r²SCAN gives neutral V_Cu (next to 8 Cu and 4 Ni) in Ni-Cu compound Ni4Cu3 [I4/mmm, No. 139] (copper-rich, 35 atoms/cell) a defect formation enthalpy ΔHf of 1.28 eV.
PBEsol gives the (10-10) surface of Y3Pt2AgIn3 [P-62m] (6.7 Å film) an electronic density of states near the Fermi level (within about 0.2 eV) of 0.884 states/eV per atom.